non-crystalline InGaZnO4, O atom (bonded to 2 In and 1 Ga at 1.93 to 2.18 Å), defect-free, quenched sample 7; r2SCAN with semicore states (remark: such values missed their lab check; a learned potential made the glass); C_Q(¹⁷O): 4.33 MHz
amorphous In-Ga-Zn-O (In:Ga:Zn = 10:1:1), O atom (bonded to 3 In; 3.26 Å from the defect) at interstitial H (charge -1; as a hydroxyl; nearest metals Ga at 2.4 Å, In at 2.8 Å, In at 3.0 Å, In at 3.1 Å and In at 3.1 Å); HSE06 on r2SCAN geometries (remark: such values missed their lab check; a learned potential made the glass; metals trap two of the electrons, and in HSE06 such forms are almost never as stable as charge +1; includes a lasting rearrangement of the glass); C_Q(¹⁷O): 6.13 MHz
non-crystalline In2O3, O atom (bonded to 3 In; 3.45 Å from the defect) at an O vacancy (charge +2; the missing O was bonded to 4 In; nearest metals In at 2.5 Å, In at 2.6 Å, In at 2.6 Å, In at 2.8 Å and In at 3.3 Å); r2SCAN (remark: such values missed their lab check; a learned potential made the glass); C_Q(¹⁷O): 3.42 MHz; EFG asymmetry parameter η: 0.70
non-crystalline Ga2O3, O atom (bonded to 3 Ga at 1.86 to 1.92 Å), defect-free, quenched sample 4; LAK on r2SCAN geometries (remark: such values missed their lab check; a learned potential made the glass); C_Q(¹⁷O): 5.93 MHz
amorphous In-Ga-Zn oxide (In:Ga:Zn = 3:1:2), O atom (bonded to 2 In and 2 Zn; 3.99 Å from the defect) at interstitial H (charge +1; as a hydroxyl; nearest metals In at 2.6 Å, In at 2.7 Å, In at 2.7 Å, Zn at 2.9 Å and Ga at 3.0 Å); HSE06 on r2SCAN geometries (remark: such values missed their lab check; a learned potential made the glass; the structure isn't a minimum in HSE06); C_Q(¹⁷O): -2.32 MHz
amorphous In-Ga-Zn oxide (In:Ga:Zn = 2:1:2), O atom (bonded to 2 In and 2 Zn; 3.56 Å from the defect) at interstitial H (charge -1; as a hydroxyl; nearest metals In at 2.6 Å, In at 2.6 Å, Zn at 2.7 Å, Zn at 2.8 Å and Zn at 3.0 Å); r2SCAN (remark: such values missed their lab check; a learned potential made the glass; it may ionize in a larger cell; metals trap two of the electrons, and in HSE06 such forms are almost never as stable as charge +1; includes a lasting rearrangement of the glass); C_Q(¹⁷O): -3.48 MHz; EFG asymmetry parameter η: 0.69
amorphous ternary oxide containing indium and gallium in a mole ratio of 3 to 1, O atom (bonded to 1 In and 2 Ga; 3.44 Å from the defect) at an O vacancy holding one H (charge +1; as H on metal; the missing O was bonded to 1 In and 2 Ga; nearest metals Ga at 1.8 Å, Ga at 2.2 Å, In at 2.3 Å, In at 3.2 Å and Ga at 3.2 Å); LAK on r2SCAN geometries (remark: such values missed their lab check; a learned potential made the glass); C_Q(¹⁷O): 5.79 MHz
amorphous In-Ga-Zn-O (In:Ga:Zn = 1:3:2), O atom (bonded to 2 Ga and 1 Zn at 1.85 to 1.88 Å), defect-free, quenched sample 4; r2SCAN (remark: such values missed their lab check; a learned potential made the glass); C_Q(¹⁷O): 5.97 MHz; EFG asymmetry parameter η: 0.62
amorphous ternary oxide containing indium and zinc in a mole ratio of 1 to 2, O atom (bonded to 1 In and 3 Zn; 3.02 Å from the defect) at an O vacancy (charge +2; the missing O was bonded to 1 In and 3 Zn; nearest metals Zn at 2.0 Å, Zn at 2.2 Å, In at 2.4 Å, Zn at 2.7 Å and Zn at 3.3 Å); LAK on r2SCAN geometries (remark: such values missed their lab check; a learned potential made the glass; includes a lasting rearrangement of the glass); C_Q(¹⁷O): 4.61 MHz
amorphous In-Ga-Zn-O (In:Ga:Zn = 2:1:1), O atom (bonded to 3 Ga; 3.30 Å from the defect) at an O vacancy holding one H (charge -1; as H on metal; the missing O was bonded to 1 Ga and 2 Zn; nearest metals Zn at 1.6 Å, Ga at 1.6 Å, Zn at 2.2 Å, Zn at 2.6 Å and In at 3.3 Å); HSE06 on r2SCAN geometries (remark: such values missed their lab check; a learned potential made the glass; the structure isn't a minimum in HSE06; it may ionize in a larger cell; metals trap two of the electrons, and in HSE06 such forms are almost never as stable as charge +1); C_Q(¹⁷O): 4.52 MHz
amorphous In-Ga-Zn-O (In:Ga:Zn = 1:1:2), O atom (bonded to 1 In, 1 Ga and 2 Zn; 3.06 Å from the defect) at an O vacancy (charge 0; the missing O was bonded to 2 In and 2 Zn; nearest metals Zn at 1.7 Å, In at 2.2 Å, In at 2.6 Å, Zn at 3.0 Å and Ga at 3.1 Å); HSE06 on r2SCAN geometries (remark: such values missed their lab check; a learned potential made the glass); C_Q(¹⁷O): 3.95 MHz
amorphous In-Zn oxide (In:Zn = 5:1), O atom (bonded to 3 In; 3.55 Å from the defect) at an O vacancy (charge 0; the missing O was bonded to 3 In; nearest metals In at 1.9 Å, In at 2.5 Å, In at 2.5 Å, In at 3.1 Å and In at 3.3 Å); LAK on r2SCAN geometries (remark: such values missed their lab check; a learned potential made the glass; it may ionize in a larger cell); C_Q(¹⁷O): 3.53 MHz